Calculated properties

| Crystal | Theory | Remark | Result |
|---|---|---|---|
| TiGe2 (001) [Fddd] on top of Nb2O5 (100) [C2/c] | r2SCAN+rVV10 | this method failed a lab check: work of separation | interfacial work of separation 1.32 J m⁻² |
| Sn (101) [I41/amd] on top of TaS2 (0001) [P63/mmc] | r2SCAN+rVV10 | - | interfacial work of separation 0.95 J m⁻²; minimum distance across the interface d_min 2.66 angstrom; Φ(Sn) − Φ(TaS2) -1.78 eV |
| I4/mcm Nb5Si3(110) on P212121 BaGeO3(001) | r2SCAN+rVV10 | this method failed a lab check: work of separation | interfacial work of separation 1.21 J m⁻² |
| Pt2Ge (10-10) [P-62m] on top of Ag2ZnSiO4 (010) [Pc] | r2SCAN+rVV10 | this method failed a lab check: work of separation | interfacial work of separation 1.71 J m⁻² |
| Cr3C2 (001) [Pnma] on top of Ba3P4 (010) [Fdd2] | r2SCAN+rVV10 | this method failed a lab check: work of separation | interfacial work of separation 1.89 J m⁻² |
| F-43m ZnSe(111)A on P63/mmc SrIn2P2(0001) | r2SCAN+rVV10 | - | interfacial work of separation 1.09 J m⁻²; minimum distance across the interface d_min 2.61 angstrom; interface dipole barrier 0.47 eV |
| BaNb4O6 (100) [P4/mmm] on top of RbTmO2 (0001) [R-3m] | r2SCAN+rVV10 | this method failed a lab check: work of separation | interfacial work of separation 0.25 J m⁻² |
| Li2CeP2 (0001) [P-3m1] on top of ZrO2 (111) [Fm-3m] | r2SCAN+rVV10 | - | interfacial work of separation 0.65 J m⁻²; minimum distance across the interface d_min 1.93 angstrom; interface dipole barrier -1.23 eV |